| compound | space group | system | functional | remark | result |
|---|---|---|---|---|---|
| gallium nitride | #186 | Ga recoil, wurtzite phase, primary knock-on atom with 4 N nearest neighbors, 192-atom simulation cell, T = 0 K, initial velocity toward one of them ~3° off the bond, 3° from the vector to a nearest neighbor and 108° from the c-axis, aimed 0.1 Å wide of the N atom 1.9 Å ahead, one 27.1 eV recoil event | r2SCAN molecular dynamics | - | potential energy over the perfect crystal's (at 58.8 fs) 19.23 eV; potential energy over the perfect crystal's (at 86.1 fs) 21.29 eV; potential energy over the perfect crystal's (at 129.55 fs) 21.80 eV; potential energy over the perfect crystal's (at 192.88 fs) 19.09 eV; potential energy over the perfect crystal's (at 290.49 fs) 19.96 eV; potential energy over the perfect crystal's (at 434 fs) 18.67 eV |
| aluminum antimonide | #216 | Sb recoil, 144-atom simulation box at 0 K, one trajectory at recoil energy 14.3 eV, 4 bonded Al neighbours, knock-on along [0.17 -1 0.01] at 48° to the direction towards one of them, Al atom 4.8 Å forward along the recoil axis and 1.8 Å off it | r2SCAN molecular dynamics | - | potential energy over the perfect crystal's (at 75.89 fs) 7.92 eV; potential energy over the perfect crystal's (at 117.34 fs) 10.38 eV; potential energy over the perfect crystal's (at 170.91 fs) 11.18 eV; potential energy over the perfect crystal's (at 258.56 fs) 10.68 eV; potential energy over the perfect crystal's (at 385.18 fs) 10.38 eV; potential energy over the perfect crystal's (at 574.35 fs) 10.35 eV |
| silicon nitride | - | N recoil, β-Si₃N₄-type, C3-axis site, 3 Si neighbours, 182-atom cell, 0 K, knock-on launched along four-index [-0.96 1 -0.04 0.97], 15° off the nearest bond, miss distance 0.5 Å to the Si atom 1.7 Å ahead, single run at 42.8 eV recoil energy | r2SCAN meta-GGA | not checked against measurements | potential energy over the perfect crystal's (at the trajectory's highest frame) 34.21 eV |
| Al2O3 | - | recoiling Al atom, corundum structure, bonded to 6 O, 190-atom cell at 0 K, kicked along [0.22 -0.47 0.25 1], 41° from pointing at a bonded neighbour, on a line that passes 0.7 Å from the Al atom 2.6 Å ahead, one trajectory after a recoil of 39.1 eV | r2SCAN molecular dynamics | - | potential energy over the perfect crystal's (at 36.32 fs) 23.28 eV; potential energy over the perfect crystal's (at 54.84 fs) 23.05 eV; potential energy over the perfect crystal's (at 80.67 fs) 22.30 eV; potential energy over the perfect crystal's (at 120.81 fs) 19.22 eV; potential energy over the perfect crystal's (at 182.57 fs) 16.42 eV; potential energy over the perfect crystal's (at 271.43 fs) 12.22 eV |
| hafnia | - | O recoil, 192-atom monoclinic baddeleyite cell at 0 K, a < b < c setting, β = 99°, one event with 24.8 eV transferred to an atom bound to 3 Hf, knocked approximately 3° away from [001] and 69° away from a bonded neighbour, with the O atom 2.6 Å ahead lying 1.0 Å off the initial line of flight | PBEsol on r2SCAN geometries | not checked against measurements; may be off, as a trajectory didn't conserve energy well | potential energy over the perfect crystal's (at the trajectory's highest frame) 18.42 eV |